PET-OMat-S (machine-learned potential) gives IrNi3GeSi3 (space group Pm) a G_H of 67.01 GPa, a Young's modulus E in the Hill approximation of 177.0 GPa, a Poisson's ratio from the Hill-averaged bulk and shear moduli of 0.321, a longitudinal wave velocity of the polycrystalline aggregate of 5.547 km/s, a polycrystalline shear wave velocity of 2.850 km/s and a Debye temperature from elastic constants of 401.9 K.